compound & space group & case & functional & remark & result \\
\hline
NbAs & I41md & free-standing 0.68 nm thick (112) film, 6 atomic layers, unlike faces with the top one Nb-terminated & RPBE on rescaled r2SCAN geometries & not checked against measurements & energy ΔE above the bulk crystalline phase (T = 0 K) 0.523 eV/atom; effective surface energy γ$_{eff}$ at 0 K (excess energy per nominal area) 1.58 J/m^2 \\
L10 InMg & - & - & r2SCAN + spin-orbit coupling & not checked against measurements & ħ²ω_p² (Drude, E ∥ a) 94.5 eV²; c-axis Drude plasma energy squared 81.8 eV² \\
HfO$_{2}$/SiO$_{2}$ dielectric stack on the (001) surface of Si$_{0.75}$Ge$_{0.25}$ constrained in plane to the Si lattice constant & - & Ge atom (bonded to 3 Si at 2.36 to 2.40 Å and 1 Ge at 2.42 Å; 5.9 Å into the Si0.75Ge0.25 from the Si0.75Ge0.25/SiO2 interface at the channel's upper face) in a stack & HSE06 & one small model of the interface; the alloy is an ordered stand-in & IAO atomic charge of germanium in the electronic ground state -0.07 e \\
β-Si$_{3}$N$_{4}$ & - & As atom occupying a N lattice site (As$_{\mathrm{N}}$), N site with 3 Si ligands, mean bond length 1.74 Å, net spin moment 1 μB when the charge is -3 and 0 μB when it is -4 & DD-r2SCAN & it has rearranged away from the named sites; one charge is never the lowest (negative U); an unsure charge correction; such barriers missed their lab check, and real ones can be far lower & classical electron-capture energy barrier from the crossing of the configuration-coordinate curves, initial charge -3 0.03 eV; electron capture barrier from Marcus theory (initial charge state -3) 0.02 eV \\